Computed values

HSE12s gives GaKSiS4 [I-4, No. 82] (I-4 ordering, 100% unlike pairs) a computed band gap of 4.43 eV. r²SCAN-L gives IrCo3Na4Te8 [R-3m, No. 166] a computed band gap of 0.00 eV. r²SCAN+D3(BJ) gives Nb2FeS6 [Cm, No. 8] (Cm ordering, 67% unlike pairs) a computed band gap of 1.25 eV. r²SCAN+rVV10 gives TiRuBr6 [P-31m] (-0.5% biaxial strain in the (0001) plane) a computed band gap of 0.85 eV. DFT (r2SCAN) gives RhNiSi3Ge [P21/m] a computed band gap of 0.00 eV. HSE06+D3(BJ) gives 2H-TaS2 [P63/mmc] (+1.2% uniaxial strain along [1-100]) a computed band gap of 0.00 eV. hybrid DFT (HSE06) gives InRh6Ir [P4/mmm, No. 123] (+3% [001] uniaxial strain) a computed band gap of 0.00 eV. r²SCAN-L predicts that Al3GaIn3P7 [R3m, No. 160] (ε_biax = +2% in the (0001) plane, all other strains zero) has a computed band gap of 1.17 eV. vdW-DF3-opt2 predicts that Pt12Rh2Ir [I4/m, No. 87] has a computed band gap of 0.00 eV. DFT (r2SCAN) gives PtZr3Hf3Sb2 [P-62m, No. 189] (ε_biax = +1% in the (11-20) plane, all other strains zero) a computed band gap of 0.00 eV. HSE12s+SOC predicts that V2Nb2B3 [C2/m, No. 12] has a computed band gap of 0.00 eV. DFT (r2SCAN) predicts that a two-dimensional structure of MoWO6 (isotropic in-plane strain of -0.8%) has a computed band gap of 1.46 eV. mTASK predicts that Ba2TlNbO6 [I4/m] has a computed band gap of 2.82 eV. DFT (r2SCAN) gives SnBa2O4 [Fddd, No. 70] a computed band gap of 3.21 eV. hybrid DFT (HSE06) predicts that Ca4GeTe2S3 [C2, No. 5] ([100] axis strained by -2.4%, remaining dimensions unchanged) has a computed band gap of 2.44 eV. hybrid DFT (HSE06) predicts that CoPtPd2Si5 [P3m1] (-3% uniaxial strain along [0001]) has a computed band gap of 0.00 eV.